Calculated properties

a-Si3N4 slab terminated by NH2 (4.3 nm⁻²) and NH (4.3 nm⁻²), reaction N-H* + Hf(NMe2)4 → N-Hf(NMe2)3* + HNMe2 (Hf(NMe2)4 = tetrakis(dimethylamido)hafnium) at a full inhibitor layer of benzotriazole (bound by benzotriazole + NH2* → C6H4N3* + NH3; 3.4 per nm²), less one molecule per cell,, 1.16 nm² periodic slab, gas held at 10 Pa / transition-state theory on r2SCAN+rVV10 (remark: not checked against measurements; its edge-sharing tetrahedra may be unusually reactive; one patch of a glass that a learned potential made; the slab has a lower form; with estimated vibrations) / log10 of the net rate per site in s⁻¹ at 150 °C, for this reaction in the absence of competing ones -13.1 / log10 of the net rate per site in s⁻¹ at 250 °C, for this reaction in the absence of competing ones -11.9 / log10 of the net rate per site in s⁻¹ at 350 °C, for this reaction in the absence of competing ones -11.0
amorphous SiO2 with 4.1 OH/nm², reaction C5H13O2Si* + H2 → C5H14O2Si + H* at a full inhibitor layer of trimethoxy(propyl)silane (bound by Si(nPr)(OMe)3 + H* → SiC5H13O2* + CH4O; 2.8 per nm²), 1.45 nm² periodic slab, gas held at 10 Pa / transition-state theory on HSE06-D3(BJ)//r2SCAN+rVV10 (remark: r2SCAN+rVV10 missed its lab check on layers' densities and losses; one patch of a glass that a learned potential made; the loss may only thin the layer; the slab has a lower form) / log10 of the net rate per site in s⁻¹ at 150 °C, for this reaction in the absence of competing ones -29.0 / log10 of the net rate per site in s⁻¹ at 250 °C, for this reaction in the absence of competing ones -23.1 / log10 of the net rate per site in s⁻¹ at 350 °C, for this reaction in the absence of competing ones -19.0 / log10 of the net rate per site in s⁻¹ at 450 °C, for this reaction in the absence of competing ones -16.1
bare Cu(111) slab, reaction [C6H5S]* + HfCl4 → Cl* + [C6H5S]HfCl3 at a full inhibitor layer of benzenethiol (bound by PhSH → C6H5S* + ½ H2; 5.4 per nm²), less one molecule per cell,, 1.48 nm² periodic slab, gas held at 10 Pa / transition-state theory on rev-vdW-DF2//r2SCAN+rVV10 (remark: not checked against measurements; from a constrained structure, not a true saddle; the products lie above the transition state; the top may be a constrained point on the way into the layer; with estimated vibrations) / log10 of the net rate per site in s⁻¹ at 150 °C, for this reaction in the absence of competing ones -11.2 / log10 of the net rate per site in s⁻¹ at 250 °C, for this reaction in the absence of competing ones -9.0 / log10 of the net rate per site in s⁻¹ at 350 °C, for this reaction in the absence of competing ones -7.6
amorphous Al2O3 with 7.2 OH per nm², reaction O-H* + MoCl5 → O-MoCl4* + HCl at a full inhibitor layer of pyrrole (bound by pyrrole + OH* → C4H4N* + H2O; 2.7 per nm²), less one molecule per cell,, 1.11 nm² cell, gas at 10 Pa / transition-state theory on r2SCAN+rVV10 (remark: not checked against measurements; an unconfirmed saddle; one patch of a glass that a learned potential made; the separated products may be too high; the slab has a lower form; with estimated vibrations) / log10 of the net rate per site in s⁻¹ at 250 °C, for this reaction in the absence of competing ones 4.1 / log10 of the net rate per site in s⁻¹ at 400 °C, for this reaction in the absence of competing ones 4.1 / log10 of the net rate per site in s⁻¹ at 550 °C, for this reaction in the absence of competing ones 4.0